Simulation summary

cubic rocksalt (B1) GaN with lithium and zirconium substituting 2.08% and 4.17% of the cations, respectively, fully relaxed Ga45Zr2LiN48 supercell, one special quasi-random structure
functional: r2SCAN+rVV10
mean Bader charge of Ga: 1.75 e
mean Bader charge of Li: 0.89 e
mean Bader charge of Zr: 2.40 e
mean Bader charge of N: -1.76 e

zinc-blende-type GaN alloyed with Mg and Hf at cation fractions of 4.17% and 4.17%, respectively, fully relaxed Ga44Mg2Hf2N48 supercell, one special quasi-random structure
functional: r2SCAN+rVV10
mean Bader charge of Ga: 1.65 e
mean Bader charge of Hf: 2.32 e
mean Bader charge of Mg: 1.69 e
mean Bader charge of N: -1.68 e

wurtzite GaN with In on 16.7% of the cation sites, (0001) film at +3% biaxial strain, one quasi-random Ga40In8N48 cell
functional: r2SCAN+rVV10
mean Bader charge of Ga: 1.65 e
mean Bader charge of In: 1.57 e
mean Bader charge of N: -1.64 e

zinc-blende-type GaN alloyed with Mg and Nb at cation fractions of 25% and 12.5%, respectively, fully relaxed Ga30Mg12Nb6N48 supercell, one special quasi-random structure
functional: r2SCAN+rVV10
mean Bader charge of Ga: 1.62 e
mean Bader charge of Nb: 2.33 e
mean Bader charge of Mg: 1.69 e
mean Bader charge of N: -1.73 e

GaN:Be,O (layered hexagonal, planarity enforced, Be = 4.17% of cations, O = 4.17% of anions), fully relaxed Ga46Be2N46O2 supercell, one special quasi-random structure
functional: r2SCAN+rVV10
mean Bader charge of Ga: 1.71 e
mean Bader charge of Be: 1.75 e
mean Bader charge of N: -1.72 e
mean Bader charge of O: -1.47 e

random zinc-blende GaAs0.5Sb0.5 alloy
functional: r2SCAN
mean Bader charge of Ga: 0.57 e
mean Bader charge of Sb: -0.40 e
mean Bader charge of As: -0.74 e

wurtzite GaN co-doped with Li (2.08% of cation sites) and Ti (4.17% of cation sites), fully relaxed Ga45Ti2LiN48 supercell, one special quasi-random structure
functional: r2SCAN+rVV10
mean Bader charge of Ga: 1.67 e
mean Bader charge of Ti: 2.05 e
mean Bader charge of Li: 0.87 e
mean Bader charge of N: -1.67 e

La-doped wurtzite GaN with La on 8.33% of cation sites, (0001) film, biaxial strain ε = +1%, one quasi-random cation arrangement in a Ga44La4N48 cell
functional: r2SCAN+rVV10
mean Bader charge of Ga: 1.64 e
mean Bader charge of La: 1.86 e
mean Bader charge of N: -1.66 e